Computed values

r2SCAN+U predicts that Cr3Rh2O12 (space group R-3, no. 148) has a shear modulus of 30 GPa and a Young's modulus of 70 GPa. r²SCAN gives Ga2GeO5 (space group P-1, no. 2) a shear modulus of 85 GPa and a Young's modulus of 217 GPa. r²SCAN predicts that Na3CaSi8 (space group P-3m1, no. 164) has a shear modulus of 26 GPa and a Young's modulus of 67 GPa. r²SCAN gives CaZnO2 (space group P3m1, no. 156) a shear modulus of 42 GPa and a Young's modulus of 112 GPa. r²SCAN gives CsNiCuP2 (space group P4/nmm, no. 129) a shear modulus of 25 GPa and a Young's modulus of 62 GPa. r²SCAN gives Al7B18 (space group P6/mmm) a shear modulus of 115 GPa and a Young's modulus of 287 GPa. r²SCAN gives Ta2Se (space group P4/nmm, no. 129) a shear modulus of 36 GPa and a Young's modulus of 91 GPa. r2SCAN+rVV10 predicts that CdAl22SiSb24 (space group P-42m, no. 111) has a shear modulus of 26 GPa and a Young's modulus of 68 GPa. r²SCAN predicts that Fe4AlSi3 (space group P4/mmm, no. 123) has a shear modulus of 159 GPa and a Young's modulus of 394 GPa. r2SCAN+U gives Ba2CuMoO6 (space group I4/mmm, no. 139) a shear modulus of 64 GPa and a Young's modulus of 165 GPa. GGA-PBEsol predicts that Zr4Au2B (space group Fd-3m, no. 227) has a shear modulus of 39 GPa and a Young's modulus of 108 GPa. r²SCAN gives Mg2RhAs (space group P63/mmc) a shear modulus of 46 GPa and a Young's modulus of 118 GPa.